C14H20N2S2 (P-1) was studied in HSE06, where its calculated Eg equals 4.07 eV.

cubic elpasolite Cs2F6GdNa was studied in r2SCAN, where its magnetisation μ0M equals 0.43 T.